{"compound": "Th3P4-type La3Se4", "system": "interchange of one La atom and one Se atom, charge: 0", "method": "r2SCAN+rVV10", "formation energy of a close antisite pair [eV]": 6.01}